W on the Al site at the (101)[010] symmetric tilt grain boundary of θ-CuAl₂, 1.08 solute atoms/nm² | PBEsol (remark: not checked against measurements; a lower structure of the clean boundary exists) | segregation energy relative to the equivalent site in bulk CuAl₂ (negative if bound), most stable site -0.14 eV